Compound & System & Method & Remark & Result \\
\hline
amorphous InGaZnO$_{4}$ generated with a cooling rate of 3 K/ps & Zn atom (bonded to 4 O; 3.24 Å from the defect) at interstitial H (charge +1; as a hydroxyl; nearest metals Ga at 2.3 Å, Ga at 2.7 Å, In at 2.8 Å, Zn at 2.9 Å and In at 3.0 Å) & LAK on r2SCAN geometries & such values missed their lab check; a learned potential made the glass; includes a lasting rearrangement of the glass & ⁶⁷Zn NQCC (C_Q) 37.8 MHz \\
amorphous 1:1:4 indium-gallium-zinc oxide & Zn atom (bonded to 5 O; 3.71 Å from the defect) at an O vacancy (charge 0; the missing O was bonded to 2 Ga and 1 Zn; nearest metals Ga at 1.4 Å, Ga at 1.6 Å, Zn at 1.7 Å, Ga at 3.1 Å and Ga at 3.5 Å) & HSE06 on r2SCAN geometries & such values missed their lab check; a learned potential made the glass & ⁶⁷Zn NQCC (C_Q) 14.4 MHz \\
amorphous 1:1:2 indium-gallium-zinc oxide & Zn atom (bonded to 4 O; 3.28 Å from the defect) at an O vacancy holding one H (charge -1; as H on metal; the missing O was bonded to 1 In and 2 Zn; nearest metals Zn at 1.9 Å, Zn at 2.3 Å, Zn at 2.9 Å, In at 2.9 Å and Zn at 3.3 Å) & LAK on r2SCAN geometries & such values missed their lab check; a learned potential made the glass; it may ionize in a larger cell; metals trap two of the electrons, and in HSE06 such forms are almost never as stable as charge +1; includes a lasting rearrangement of the glass & ⁶⁷Zn NQCC (C_Q) 16.2 MHz \\
amorphous In-Zn oxide (In:Zn = 1:5) & Zn atom (bonded to 4 O at 1.87 to 2.01 Å), defect-free, quenched sample 1 & HSE06 on r2SCAN geometries & such values missed their lab check; a learned potential made the glass & ⁶⁷Zn NQCC (C_Q) -20.3 MHz \\
amorphous 3:1:2 indium-gallium-zinc oxide & Zn atom (neighbours O at 1.97, 2.02, 2.12 and 2.17 Å; H at 1.71 Å; nearest metal Ga at 2.74 Å; 1.71 Å from the defect) at interstitial H (charge -1; as H on metal; nearest metals Zn at 1.7 Å, Ga at 1.8 Å, In at 2.6 Å, Ga at 3.2 Å and Zn at 3.2 Å) & DFT-r2SCAN & such values missed their lab check; a learned potential made the glass; usually not the lowest form at this charge & ⁶⁷Zn NQCC (C_Q) -11.0 MHz; electric field gradient asymmetry parameter 0.55 \\
amorphous In-Zn oxide (In:Zn = 1:3) & Zn atom (neighbours O at 1.95, 1.98 and 1.99 Å; H at 1.64 Å; nearest metal Zn at 2.77 Å; 1.64 Å from the defect) at an O vacancy holding two H (charge 0; as two H on metals; the missing O was bonded to 1 In and 3 Zn; nearest metals Zn at 1.9 Å, Zn at 2.1 Å, Zn at 2.2 Å, In at 2.3 Å and Zn at 3.0 Å) & HSE06 on r2SCAN geometries & such values missed their lab check; a learned potential made the glass & ⁶⁷Zn NQCC (C_Q) -14.6 MHz; electric field gradient asymmetry parameter 0.25 \\
amorphous oxide of Ga and Zn in the atomic ratio 1:5 & Zn atom (bonded to 4 O; 3.75 Å from the defect) at interstitial H (charge -1; as a hydroxyl; nearest metals Zn at 2.4 Å, Zn at 2.4 Å, Zn at 2.6 Å, Zn at 2.6 Å and Zn at 3.3 Å) & HSE06 on r2SCAN geometries & such values missed their lab check; a learned potential made the glass; it may ionize in a larger cell; metals trap two of the electrons, and in HSE06 such forms are almost never as stable as charge +1; includes a lasting rearrangement of the glass & ⁶⁷Zn NQCC (C_Q) 18.2 MHz \\
amorphous 1:3:6 indium-gallium-zinc oxide & Zn atom (bonded to 4 O; 2.39 Å from the defect) at interstitial H (charge +1; as a hydroxyl; nearest metals Zn at 2.4 Å, Ga at 2.5 Å, Zn at 2.6 Å, Zn at 2.8 Å and Zn at 2.9 Å) & LAK on r2SCAN geometries & such values missed their lab check; a learned potential made the glass & ⁶⁷Zn NQCC (C_Q) 30.5 MHz \\